Calculated properties

Ta4Nb3C7 (R-3m), Ti substituting for Ta (TiTa) (site 1 of 2), 8.33% Ti doping by r2SCAN -> electronic density of states near the Fermi level (within about 0.4 eV) 0.319 states/eV per atom
Co8Pt (I4/mmm), neutral O interstitial (O(i)), periodic cell with 27 atoms by HSE06 (remark: doubtful: the cells may be in different spin or electronic states, so their differences needn't come from the stated change) -> electronic density of states near the Fermi level (within about 0.4 eV) 0.268 states/eV per atom, spin polarization near the Fermi level -28.81 %, total spin magnetic moment of the cell 48.22 Bohr magnetons, largest single-site spin moment (m_max) 2.195 Bohr magnetons
Sc4TeSe3 (Pmmm), neutral O interstitial (O(i)), periodic cell with 32 atoms by r²SCAN+rVV10 (remark: doubtful: the average over energy may be far from the value at the Fermi level itself, and can even change the other way) -> electronic density of states near the Fermi level (within about 0.4 eV) 0.585 states/eV per atom
Au6Ag (P4/mmm) by PBEsol -> electronic density of states near the Fermi level (within about 0.4 eV) 0.252 states/eV per atom
Li2PdSb (F-43m), neutral vacant Sb site (VSb), periodic cell with 32 atoms by HSE06 -> electronic density of states near the Fermi level (within about 0.4 eV) 0.280 states/eV per atom
rock-salt YS (Fm-3m), Se substituting for S, 6.25% Se by HLE17 -> electronic density of states near the Fermi level (within about 0.4 eV) 0.498 states/eV per atom
YAg7Al5 (C2) by r²SCAN+SOC -> electronic density of states near the Fermi level (within about 0.4 eV) 0.277 states/eV per atom
MoPt5Cu4 (P4/mmm), Pd substituting for Pt (PdPt) (site 2 of 3), 10% Pd doping by PBEsol -> electronic density of states near the Fermi level (within about 0.4 eV) 0.882 states/eV per atom
Hf4SnAsN2 (P-6m2) by PBEsol (remark: doubtful) -> electronic density of states near the Fermi level (within about 0.4 eV) 0.372 states/eV per atom
Ca3Cu2Ga9 (Immm) by TM -> electronic density of states near the Fermi level (within about 0.4 eV) 0.269 states/eV per atom
Sr2MnPt7P3 (F222), B substituting for P (BP) (4-fold site), 1 of 6 replaced by r2SCAN -> electronic density of states near the Fermi level (within about 0.4 eV) 0.408 states/eV per atom, spin polarization near the Fermi level 5.84 %, total spin magnetic moment of the cell 9.796 Bohr magnetons, largest single-site spin moment (m_max) 4.370 Bohr magnetons
Co2HfSi2 (I4/mmm), In substituting for Hf (InHf), 11.1% In doping by r²SCAN+rVV10 -> electronic density of states near the Fermi level (within about 0.4 eV) 0.487 states/eV per atom
Zr5Cu2Al (C2/m) by HSE06 -> electronic density of states near the Fermi level (within about 0.4 eV) 0.648 states/eV per atom
ZrTi3C2S2 (P3m1), neutral vacant C site (VC) (next to 6 Ti), periodic cell with 32 atoms by r2SCAN -> electronic density of states near the Fermi level (within about 0.4 eV) 0.428 states/eV per atom
L10 CoPt, Sc substituting for Co (ScCo), 1 of 16 replaced by HSE06 (remark: doubtful: the cells may be in different spin or electronic states, so their differences needn't come from the stated change) -> electronic density of states near the Fermi level (within about 0.4 eV) 0.349 states/eV per atom, spin polarization near the Fermi level -37.43 %, total spin magnetic moment of the cell 36.88 Bohr magnetons
Zr2TiGe2 (P4/mbm), neutral vacant Ti site (VTi), periodic cell with 30 atoms by PBEsol -> electronic density of states near the Fermi level (within about 0.4 eV) 0.765 states/eV per atom